Computed values

[rev-vdW-DF2] (0001)-oriented α-Al₂O₃ with a hydroxylated surface (15.3 bridging OH sites/nm²), band of the rock of CH3 bonded to Si (mixed with the bend of OH bonded to two Al; 4 modes per cell) at the reacting site before the step O-H* + O-SiMe2(NMe2)* → (O)2SiMe2* + HNMe2 (earlier: SiMe2(NMe2)2 binds at O-H and loses NMe2 as HNMe2), 1.4 nm² cell (remark: such values missed their lab check in r2SCAN+rVV10): intensity-weighted mean harmonic frequency = 785 cm-1
[GGA-PBEsol] α-cristobalite SiO2(101) with 4.9 single silanols per nm², band of the O-H stretch of hydrogen-bonded OH bonded to Si (one mode per cell) at the reacting site after the step O-Hf(C5H5)(OH)2* + H2O → O-Hf(OH)3* + CpH (earlier: HfCp(NMe2)3 binds at O-H and loses NMe2 as HNMe2, then H2O replaces the grafted group's NMe2 with OH, releasing HNMe2 (twice)), 1.6 nm² cell (remark: such values missed their lab check in r2SCAN+rVV10; the product may have lower forms): harmonic frequency = 2845 cm-1